DFT results

Compound & System & Theory & Remark & Result \\
\hline
gas-phase silylation Ir(acac)(cod) + SiH4 → Ir(SiH3)(cod) + Hacac & Hacac: acetylacetone (enol), acac: acetylacetonate, cod: 1,5-cyclooctadiene & transition-state theory with Eckart tunneling on ωB97M-V//ωB97X-D3(BJ) & not checked against measurements; in ωB97M-V at 300 °C it's limited by the products' separation, so only an upper bound & log10 of the fraction of collisions leading to reaction at 100 °C (high-pressure limit) -20.0; log10 of the fraction of collisions leading to reaction at 200 °C (high-pressure limit) -15.0; log10 of the fraction of collisions leading to reaction at 300 °C (high-pressure limit) -11.9; log10 of the fraction of collisions leading to reaction at 400 °C (high-pressure limit) -10.3 \\
gas-phase oxidative addition Ru(C2H5)Cp(CO) + SiH2Cl2 → Ru(SiH2Cl)(C2H5)CpCl(CO) & - & transition-state theory with Eckart tunneling on ωB97M-V//ωB97X-D3(BJ) & this method missed its lab check on rates; part of the path wasn't followed, so the barrier may be higher; may be far slower at low pressure & log10 of the fraction of collisions leading to reaction at 100 °C (high-pressure limit) -8.7; log10 of the fraction of collisions leading to reaction at 200 °C (high-pressure limit) -8.2; log10 of the fraction of collisions leading to reaction at 300 °C (high-pressure limit) -7.8; log10 of the fraction of collisions leading to reaction at 400 °C (high-pressure limit) -7.6 \\
gas-phase protolysis Mo(CH2CHCH2)Cp(CO)2 + N2H4 → Mo(CH2CHCH2)(NH2NH)(CO)2 + CpH & - & transition-state theory with Eckart tunneling on ωB97M-V//ωB97X-D3(BJ) & this method missed its lab check on rates & log10 of the fraction of collisions leading to reaction at 100 °C (high-pressure limit) -26.4; log10 of the fraction of collisions leading to reaction at 200 °C (high-pressure limit) -22.1; log10 of the fraction of collisions leading to reaction at 300 °C (high-pressure limit) -19.2; log10 of the fraction of collisions leading to reaction at 400 °C (high-pressure limit) -17.1 \\
MoF$_6$ + HI → MoF$_5$I + HF (gas-phase protonolysis) & - & transition-state theory with Eckart tunneling on ωB97M-V//ωB97X-D3(BJ) & this method missed its lab check on rates & log10 of the fraction of collisions leading to reaction at 100 °C (high-pressure limit) -18.6; log10 of the fraction of collisions leading to reaction at 200 °C (high-pressure limit) -15.4; log10 of the fraction of collisions leading to reaction at 300 °C (high-pressure limit) -13.3; log10 of the fraction of collisions leading to reaction at 400 °C (high-pressure limit) -11.8 \\
the gas-phase oxidative addition RhCl(PF3)2 + CH3CH2I → Rh(C2H5)ClI(PF3)2 & - & transition-state theory with Eckart tunneling on ωB97M-V//ωB97X-D3(BJ) & this method missed its lab check on rates; may be far slower at low pressure; backside and radical paths weren't searched & log10 of the fraction of collisions leading to reaction at 100 °C (high-pressure limit) -7.5; log10 of the fraction of collisions leading to reaction at 200 °C (high-pressure limit) -7.2; log10 of the fraction of collisions leading to reaction at 300 °C (high-pressure limit) -7.0; log10 of the fraction of collisions leading to reaction at 400 °C (high-pressure limit) -6.8 \\
gas-phase addition Ta((CH3)3CN)(N(CH3)2)3 + BH3 → TaH(BH2NC(CH3)3)(N(CH3)2)3 & - & transition-state theory with Eckart tunneling on ωB97M-V//ωB97X-D3(BJ) & not checked against measurements; in ωB97M-V at 300 °C it's limited by collisions, so only an upper bound; part of the path wasn't followed, so the barrier may be higher; overstated, as the saddle lies below the reactants; may be far slower at low pressure; the pair may be trapped as a complex & log10 of the fraction of collisions leading to reaction at 100 °C (high-pressure limit) 0.0; log10 of the fraction of collisions leading to reaction at 200 °C (high-pressure limit) 0.0; log10 of the fraction of collisions leading to reaction at 300 °C (high-pressure limit) 0.0; log10 of the fraction of collisions leading to reaction at 400 °C (high-pressure limit) 0.0 \\
a-SiO$_2$ slab with 4.1 surface OH per nm² & reaction O-H* + HfCp(NMe2)3 → O-Hf(C5H5)(NMe2)2* + HNMe2 (HfCp(NMe2)3 = (cyclopentadienyl)tris(dimethylamido)hafnium) at a full inhibitor layer of trimethoxy(propyl)silane (bound by Si(nPr)(OMe)3 + H* → SiC5H13O2* + CH4O; 2.8 per nm²), 1.45 nm² cell, gas at 10 Pa & transition-state theory on rev-vdW-DF2//r2SCAN+rVV10 & not checked against measurements; a higher saddle may lie on the way; no saddle was found; one patch of a glass that a learned potential made; the products lie above the transition state; the slab has a lower form; with estimated vibrations & log10 of the reaction probability at 250 °C -36.3 \\
Cu$_2$O(100) model of the Cu native oxide, with 5.6 bridging OH sites per nm² & reaction O-H* + MoCl5 → O-MoCl4* + HCl at a full inhibitor layer of aniline (bound by aniline + OH* → C6H6N* + H2O; 4.2 per nm²), less one molecule per cell,, 1.43 nm² cell, gas at 10 Pa & transition-state theory on optB88-vdW//r2SCAN+rVV10 & not checked against measurements; an unconfirmed saddle; with estimated vibrations & log10 of the reaction probability at 400 °C -1.1 \\
gas-phase ligand-exchange reaction TiBr$_4$ + Al(C$_2$H$_5$)$_3$ → Ti(C$_2$H$_5$)Br$_3$ + Al(C$_2$H$_5$)$_2$Br & - & transition-state theory with Eckart tunneling on ωB97M-V//ωB97X-D3(BJ) & not checked against measurements; overstated, as the saddle lies below the reactants & log10 of the fraction of collisions leading to reaction at 100 °C (high-pressure limit) -4.4; log10 of the fraction of collisions leading to reaction at 200 °C (high-pressure limit) -4.8; log10 of the fraction of collisions leading to reaction at 300 °C (high-pressure limit) -5.0; log10 of the fraction of collisions leading to reaction at 400 °C (high-pressure limit) -5.2 \\
gas-phase silylation Pt(CH3)2(cod) + Si2H6 → Pt(SiH3)(CH3)(cod) + SiH3CH3 & cod: 1,5-cyclooctadiene & transition-state theory with Eckart tunneling on ωB97M-V//ωB97X-D3(BJ) & not checked against measurements & log10 of the fraction of collisions leading to reaction at 100 °C (high-pressure limit) -16.4; log10 of the fraction of collisions leading to reaction at 200 °C (high-pressure limit) -14.3; log10 of the fraction of collisions leading to reaction at 300 °C (high-pressure limit) -12.9; log10 of the fraction of collisions leading to reaction at 400 °C (high-pressure limit) -11.9 \\
bare TiN(100) & reaction Mo(PhEt)2 → C16H19Mo* + H* (by C-H scission, on the surface's metal atoms; Mo(PhEt)2 = bis(ethylbenzene)molybdenum) at a full inhibitor layer of 3-hexyne (bound by hexyne → C6H9* + ½ H2; 2.8 per nm²), less one molecule per cell,, 1.78 nm² cell, gas at 10 Pa & transition-state theory on rev-vdW-DF2//r2SCAN+rVV10 & not checked against measurements; a structure isn't fully relaxed; an unconfirmed saddle; with estimated vibrations & log10 of the reaction probability at 250 °C -11.5 \\
gas-phase ligand-exchange reaction SiH$_2$Cl$_2$ + Al(CH$_3$)$_3$ → SiHCl$_2$CH$_3$ + AlH(CH$_3$)$_2$ & - & transition-state theory with Eckart tunneling on ωB97M-V//ωB97X-D3(BJ) & not checked against measurements & log10 of the fraction of collisions leading to reaction at 100 °C (high-pressure limit) -15.5; log10 of the fraction of collisions leading to reaction at 200 °C (high-pressure limit) -13.5; log10 of the fraction of collisions leading to reaction at 300 °C (high-pressure limit) -12.1; log10 of the fraction of collisions leading to reaction at 400 °C (high-pressure limit) -11.2 \\
Ru (0001), bare & reaction SiH(NMe2)3 → Si(NMe2)3* + H* (SiH(NMe2)3 = tris(dimethylamino)silane), 1.01 nm² cell, gas at 10 Pa & transition-state theory on optB88-vdW//r2SCAN+rVV10 & r2SCAN+rVV10 missed its lab check on sticking probabilities; an upper limit; no saddle was found & log10 of the reaction probability at 250 °C 0.0 \\
a-Al$_2$O$_3$ slab with 7.2 surface OH per nm² & reaction O-H* + Ru(EtCp)2 → O-Ru(EtCp)* + EtCpH (Ru(EtCp)2 = bis(ethylcyclopentadienyl)ruthenium) at a full inhibitor layer of ethanol (bound by EtOH + OH* → C2H5O* + H2O; 5.4 per nm²), less one molecule per cell,, 1.11 nm² cell, gas at 10 Pa & transition-state theory on r2SCAN+rVV10 & not checked against measurements; no saddle was found; one patch of a glass that a learned potential made; the products lie above the transition state; the slab has a lower form; with estimated vibrations & log10 of the reaction probability at 250 °C -22.4 \\
gas-phase reaction Si(OCH3)3(CH2CH2CH3) + SiH(OSiH3)3 → SiH(OCH3)2(CH2CH2CH3) + Si(OCH3)(OSiH3)3 & second reactant: a molecular model of a hydride; surface modeled: silica & transition-state theory with Eckart tunneling on ωB97M-V//ωB97X-D3(BJ) & not checked against measurements & log10 of the fraction of collisions leading to reaction at 100 °C (high-pressure limit) -19.0; log10 of the fraction of collisions leading to reaction at 200 °C (high-pressure limit) -16.7; log10 of the fraction of collisions leading to reaction at 300 °C (high-pressure limit) -15.1; log10 of the fraction of collisions leading to reaction at 400 °C (high-pressure limit) -13.9 \\
AlN(0001), with NH2 on three in four of the top Al atoms and NH3 on the rest, carrying the product of N-H* + RuO4 → N-RuO3(OH)* & reaction RuO3(OH)* + H2 → (RuO3(OH)·H2)* (with its H-H bond parted), 1.00 nm² cell, gas at 10 Pa & transition-state theory on r2SCAN+rVV10 & not checked against measurements; a higher saddle may lie on the way; the polar slab has an unscreened field; the reference surface relaxed to a lower form; the surface rearranged as it relaxed & log10 of the reaction probability at 250 °C -7.3 \\
bare Mo(110) & reaction MoCl5 → MoCl4* + Cl* at a full inhibitor layer of benzaldehyde (bound by benzaldehyde → C7H5O* + ½ H2; 2.0 per nm²), 1.54 nm² cell, gas at 10 Pa & transition-state theory on optB88-vdW//r2SCAN+rVV10 & not checked against measurements; an upper limit; the inhibitors move aside, over an unknown barrier; with estimated vibrations & log10 of the reaction probability at 400 °C 0.0 \\
Cu (111), bare & reaction [C2H4S]H* + RuO4 → [C2H4S]ORuO2(OH)* at a full inhibitor layer of ethanethiol (bound by EtSH → C2H5S* + ½ H2; 6.1 per nm²), 1.48 nm² cell, gas at 10 Pa & transition-state theory on r2SCAN+rVV10 & not checked against measurements; each molecule is taken to wait as the bound ion; with estimated vibrations & log10 of the reaction probability at 250 °C -4.6 \\
amorphous Si$_3$N$_4$ with 4.3 NH$_2$ and 4.3 NH per 100 Å² of surface & reaction N-H* + PCl3 → N-PCl2* + HCl, 1.16 nm² cell, gas at 10 Pa & transition-state theory on ωB97M-V//r2SCAN+rVV10 & r2SCAN+rVV10 missed its lab check on sticking probabilities; its edge-sharing tetrahedra may be unusually reactive; one patch of a glass that a learned potential made; the slab has a lower form & log10 of the reaction probability at 250 °C -1.6 \\
the gas-phase ligand exchange HfF4 + SiH2Cl2 → HfHF3 + SiHCl2F & - & transition-state theory with Eckart tunneling on ωB97M-V//ωB97X-D3(BJ) & not checked against measurements & log10 of the fraction of collisions leading to reaction at 100 °C (high-pressure limit) -14.4; log10 of the fraction of collisions leading to reaction at 200 °C (high-pressure limit) -12.5; log10 of the fraction of collisions leading to reaction at 300 °C (high-pressure limit) -11.3; log10 of the fraction of collisions leading to reaction at 400 °C (high-pressure limit) -10.4 \\
a-Ta$_2$O$_5$ slab with 4.7 surface OH per nm² & reaction [C2H3O2]H* + Hf(NMe2)4 → [C2H3O2]Hf(NMe2)3* + HNMe2 (Hf(NMe2)4 = tetrakis(dimethylamido)hafnium) at a full inhibitor layer of acetic acid (bound by AcOH + OH* → C2H3O2* + H2O; 3.9 per nm²), 1.27 nm² cell, gas at 10 Pa & transition-state theory on HSE06-D3(BJ)//r2SCAN+rVV10 & not checked against measurements; an upper limit; one patch of a glass that a learned potential made; the slab has a lower form; with estimated vibrations & log10 of the reaction probability at 250 °C 0.0 \\
gas-phase silylation MoH2Cp2 + SiH4 → MoH2(SiH3)Cp + CpH & - & transition-state theory with Eckart tunneling on ωB97M-V//ωB97X-D3(BJ) & not checked against measurements; part of the path wasn't followed, so the barrier may be higher; needs a change of spin, so may be far slower & log10 of the per-collision reaction probability for the singlet pathway at 100 °C in the high-pressure limit -31.0; log10 of the per-collision reaction probability for the singlet pathway at 200 °C in the high-pressure limit -23.8; log10 of the per-collision reaction probability for the singlet pathway at 300 °C in the high-pressure limit -19.8; log10 of the per-collision reaction probability for the singlet pathway at 400 °C in the high-pressure limit -17.4 \\
gas-phase reaction HfCpCl3 + SiH(NH2)3 → HfHCl3 + Si(NH2)3(cyclo[CHCHCHCHCH]) & second reactant: a molecular model of a hydride on nitride; surface modeled: silicon nitride & transition-state theory with Eckart tunneling on ωB97M-V//ωB97X-D3(BJ) & not checked against measurements; another of the model's groups binds in the highest saddle, which may lie too low & log10 of the fraction of collisions leading to reaction at 100 °C (high-pressure limit) -26.6; log10 of the fraction of collisions leading to reaction at 200 °C (high-pressure limit) -22.6; log10 of the fraction of collisions leading to reaction at 300 °C (high-pressure limit) -20.0; log10 of the fraction of collisions leading to reaction at 400 °C (high-pressure limit) -18.2 \\
gas-phase ligand exchange SiH(N(CH3)2)3 + AlH3 → SiH2(N(CH3)2)2 + AlH2(N(CH3)2) & - & transition-state theory with Eckart tunneling on ωB97M-V//ωB97X-D3(BJ) & not checked against measurements; overstated, as the saddle lies below the reactants & log10 of the fraction of collisions leading to reaction at 100 °C (high-pressure limit) 0.0; log10 of the fraction of collisions leading to reaction at 200 °C (high-pressure limit) -0.5; log10 of the fraction of collisions leading to reaction at 300 °C (high-pressure limit) -1.3; log10 of the fraction of collisions leading to reaction at 400 °C (high-pressure limit) -1.9 \\
hydroxylated monoclinic ZrO$_2$($\bar{1}$11) with 4.5 bridging OH nm⁻² & reaction O-H* + MoOCl4 → O-MoOCl3* + HCl, 1.33 nm² cell, gas at 10 Pa & transition-state theory on ωB97M-V//r2SCAN+rVV10 & r2SCAN+rVV10 missed its lab check on sticking probabilities; a lower path may exist & log10 of the reaction probability at 250 °C 0.0 \\
gas-phase abstraction reaction of H atoms with AlH(CH$_3$)$_2$ to give AlH(CH$_2$)(CH$_3$) and H$_2$ & - & transition-state theory with Eckart tunneling on ωB97M-V//ωB97X-D3(BJ) & - & log10 of the fraction of collisions leading to reaction at 100 °C (high-pressure limit) -5.9; log10 of the fraction of collisions leading to reaction at 200 °C (high-pressure limit) -5.2; log10 of the fraction of collisions leading to reaction at 300 °C (high-pressure limit) -4.6; log10 of the fraction of collisions leading to reaction at 400 °C (high-pressure limit) -4.2 \\
gas-phase reaction MoOCl4 + HOSiH2OSiH2OH → Mo(OSiH2OSiH2OH)(OH)Cl4 & second reactant: a molecular model of a pair of neighbouring silanols; surface modeled: silica & transition-state theory with Eckart tunneling on ωB97M-V//ωB97X-D3(BJ) (ωB97X-V for some structures) & not checked against measurements; a proton relay through the neighboring OH wasn't searched, and can be far lower & log10 of the fraction of collisions leading to reaction at 100 °C (high-pressure limit) -20.0; log10 of the fraction of collisions leading to reaction at 200 °C (high-pressure limit) -17.2; log10 of the fraction of collisions leading to reaction at 300 °C (high-pressure limit) -15.4; log10 of the fraction of collisions leading to reaction at 400 °C (high-pressure limit) -14.1 \\
abstraction reaction Zn(C$_2$H$_5$)$_2$ + OH → Zn(C$_2$H$_4$)(C$_2$H$_5$) + H$_2$O in the gas phase & - & transition-state theory with Eckart tunneling on ωB97M-V//ωB97X-D3(BJ) & in ωB97M-V at 300 °C it's limited by collisions, so only an upper bound; overstated, as the saddle lies below the reactants & log10 of the fraction of collisions leading to reaction at 100 °C (high-pressure limit) 0.0; log10 of the fraction of collisions leading to reaction at 200 °C (high-pressure limit) 0.0; log10 of the fraction of collisions leading to reaction at 300 °C (high-pressure limit) 0.0; log10 of the fraction of collisions leading to reaction at 400 °C (high-pressure limit) 0.0 \\
the gas-phase reaction Hf(MeCp)2(CH3)2 + SiH3OH → Hf(OSiH3)(MeCp)(CH3)2 + MeCpH & second reactant: a molecular model of a lone silanol, in its smallest model; surface modeled: silica; MeCpH: 1-methylcyclopentadiene & transition-state theory with Eckart tunneling on ωB97M-V//ωB97X-D3(BJ) & not checked against measurements; part of the path wasn't followed, so the barrier may be higher & log10 of the fraction of collisions leading to reaction at 100 °C (high-pressure limit) -14.4; log10 of the fraction of collisions leading to reaction at 200 °C (high-pressure limit) -12.7; log10 of the fraction of collisions leading to reaction at 300 °C (high-pressure limit) -11.5; log10 of the fraction of collisions leading to reaction at 400 °C (high-pressure limit) -10.7 \\
In(CH$_3$)$_3$ + HCOOH → In(HCOO)(CH$_3$)$_2$ + CH$_4$ (gas-phase protonolysis) & - & transition-state theory with Eckart tunneling on ωB97M-V//ωB97X-D3(BJ) & this method missed its lab check on rates; overstated, as the saddle lies below the reactants & log10 of the fraction of collisions leading to reaction at 100 °C (high-pressure limit) -2.3; log10 of the fraction of collisions leading to reaction at 200 °C (high-pressure limit) -3.0; log10 of the fraction of collisions leading to reaction at 300 °C (high-pressure limit) -3.4; log10 of the fraction of collisions leading to reaction at 400 °C (high-pressure limit) -3.7 \\
gas-phase H$_2$ activation by Ru(CH$_2$CHCH$_2$)$_2$ through oxidative addition to yield RuH$_2$(CH$_2$CHCH$_2$)$_2$ & - & transition-state theory with Eckart tunneling on ωB97M-V//ωB97X-D3(BJ) & this method missed its lab check on rates; in ωB97M-V at 300 °C it's limited by collisions, so only an upper bound; overstated, as the saddle lies below the reactants; may be far slower at low pressure & log10 of the fraction of collisions leading to reaction at 100 °C (high-pressure limit) 0.0; log10 of the fraction of collisions leading to reaction at 200 °C (high-pressure limit) 0.0; log10 of the fraction of collisions leading to reaction at 300 °C (high-pressure limit) 0.0; log10 of the fraction of collisions leading to reaction at 400 °C (high-pressure limit) 0.0 \\
gas-phase ligand exchange InCp + Al(CH3)3 → In(CH3) + Al(CH3)2Cp & - & transition-state theory with Eckart tunneling on ωB97M-V//ωB97X-D3(BJ) & not checked against measurements; a lower saddle may exist & log10 of the fraction of collisions leading to reaction at 100 °C (high-pressure limit) -17.5; log10 of the fraction of collisions leading to reaction at 200 °C (high-pressure limit) -14.8; log10 of the fraction of collisions leading to reaction at 300 °C (high-pressure limit) -13.1; log10 of the fraction of collisions leading to reaction at 400 °C (high-pressure limit) -11.8 \\